Compound & Case & Theory & Remark & Result \\
\hline
gas-phase reaction Ca(iPr-amd)2 + H2O → Ca(OH)(iPr-amd) + HiPr-amd & iPr-amd: N,N'-diisopropylacetamidinato & ωB97M-V//PBE0-D3(BJ) & not checked against measurements & enthalpy of reaction at 298 K 39.1 kJ mol⁻¹; ΔG_rxn at 298 K and 1 bar 23 kJ mol⁻¹; ΔG_rxn at 500 K and 1 bar 11 kJ mol⁻¹; ΔG_rxn at 700 K and 1 bar -1 kJ mol⁻¹ \\
O(2×2)/Ru(0001) surface with hcp-site O at 1/4 ML coverage & C atom (bonded to 3 H and Si; one of 2 alike) of intact adsorbed SiMe2Cl2, adsorbed at a surface density of 0.99 × 10¹⁴ per cm² & PBEsol ΔSCF on r²SCAN+rVV10 geometries & not checked against measurements; at best metastable, as a reacted form is lower & core-level C 1s binding-energy shift (relative to C bonded to 3 H and Si in gaseous SiMe2Cl2, after adding the adsorbate-free surface's work function) -0.92 eV \\
o-HfO₂(100) on a-SiO₂ & Si atom (bonded to 4 O at 1.56 to 1.67 Å; 4.1 Å from the defect's centre; 0.4 Å into the amorphous SiO2 from the interface) at interstitial O (charge 0; 1.3 Å into the amorphous SiO2 from the interface) in a stack & r²SCAN ΔSCF on HSE06 geometries & atoms' shifts narrowly missed their lab check; one small model of the interface; the frozen core made Si's shifts 12% too large in test molecules & Si 2p core-level shift relative to the same atom in the defect-free structure 0.02 eV \\
amorphous multicomponent oxide with In, Ga and Zn cations in a mole ratio of 3:1:1 & In atom (with a share of the trapped electrons; neighbours O at 2.16, 2.17, 2.23 and 2.28 Å; nearest metal In at 2.88 Å; 1.66 Å from the defect) at an O vacancy (charge 0; the missing O was bonded to 3 In; nearest metals In at 1.7 Å, In at 1.8 Å, In at 2.2 Å, In at 3.2 Å and Ga at 3.6 Å) & r²SCAN & such values missed their lab check, which had only other elements; a learned potential made the glass & C_Q (e²qQ/h) of ¹¹⁵In 131 MHz; EFG asymmetry parameter η 0.47 \\